Simulation summary

[SOGGA] trigonal Mo1 Nb1 S6 W1 [P3m1, trigonal], neutral Nb_Mo, 36-atom cell: density of states within about 0.4 eV of the Fermi energy = 0.349 states/eV per atom
[TM] tetragonal Mg1 Rh5 Ta4 [P4/mmm, tetragonal]: density of states within about 0.4 eV of the Fermi energy = 0.778 states/eV per atom
[DFT (r2SCAN)] tetragonal Ag1 Ca2 Cu3 Sn4 [P4̄m2, tetragonal], neutral Cu_Sn (site 1 of 3), 30-atom cell: density of states within about 0.4 eV of the Fermi energy = 0.392 states/eV per atom
[rVV10] NbMoS2Se2 [Pm], neutral S vacancy (site 1 of 4), 24-atom cell: density of states within about 0.4 eV of the Fermi energy = 0.539 states/eV per atom